DFT results

formula	case	theory	atomic volume [Å^3/atom]
1T-CrS2	uniaxial [1-100] strain of -1.2%	rev-vdW-DF2	16.7